WC predicts that Pt4Si3Ge (Pm) (-2% uniaxial strain along [001]) has a density of states N(E) averaged over approximately EF ± 0.2 eV of 0.237 states/eV per atom.
DFT (PBEsol) predicts that RaSrMgMoO6 (F-43m) has an average volume per atom of 13 A^3/atom.
MACE-MPA-0 (machine-learned potential) predicts that LaLuSe3 (Pnma) (remark: without LO-TO splitting) has a highest-frequency Γ mode without LO–TO splitting of 196 cm-1.
PET-OMAD-S (machine-learned potential) gives Hg4SSe2Te (Pmm2) (remark: without LO-TO splitting) a highest-frequency Γ mode without LO–TO splitting of 218 cm-1.
r2SCAN meta-GGA gives AgS2 (Cc) a direction-averaged optical dielectric constant of 6.827 and a directionally averaged long-wavelength refractive index of 2.613.
DFT (PBEsol) gives Ca4Zn4Si3Ge (Imm2) an average volume per atom of 21 A^3/atom.
PET-OMat-S (machine-learned potential) gives Al3P2As (C222) (at 3 GPa) an average volume per atom of 21 A^3/atom.
DFT-LDA gives MgSc2Ir (P4/mmm) (on the lattice of MgSc2Ni) a density of states N(E) averaged over approximately EF ± 0.2 eV of 0.734 states/eV per atom.
Stillinger-Weber (force field) gives Hg4Se3S (Amm2) (-4.5% uniaxial strain along [010], other dimensions held) (remark: without LO-TO splitting) a highest-frequency Γ mode without LO–TO splitting of 356 cm-1.
HSEsol predicts that ScMo5 (C2/m) (-0.75% biaxial strain in the (001) plane) has a density of states N(E) averaged over approximately EF ± 0.2 eV of 0.532 states/eV per atom, a strain energy of 2.379 meV/atom and a mean biaxial stress (tension positive) of -3.342 GPa.
DFT-LDA predicts that BaPt5 (P6/mmm) has an average volume per atom of 19 A^3/atom.
r2SCAN+D3(BJ) gives Bi4SOSe2Cl4 (Cm) an average distance between S and its 3 nearest neighbours of 2.841 angstrom and an average distance between O and its 3 nearest neighbours of 2.266 angstrom.
HSE06 hybrid DFT predicts that CaAg4P2 (Cmmm) has a lowest Γ-point phonon frequency excluding acoustic modes (imaginary reported as negative) of 69.34 cm-1.
PET-OMat-S (machine-learned potential) gives CoPdAu2In (P3m1) (remark: not the ground state) an elastic stiffness c44 of 25.38 GPa, an isotropic Poisson ratio (VRH) of 0.413, a longitudinal acoustic velocity (polycrystalline average) of 3.317 km s⁻¹, an aggregate shear-wave velocity VS of 1.276 km s⁻¹ and a θD from the mean sound velocity of 162.6 K.
HSE06 hybrid DFT predicts that RuPt (R-3m) (remark: without LO-TO splitting) has a highest-frequency Γ mode without LO–TO splitting of 287 cm-1.
r2SCAN meta-GGA gives GaAl4Sb3As2 (R3m) (remark: without LO-TO splitting) a highest-frequency Γ mode without LO–TO splitting of 367 cm-1.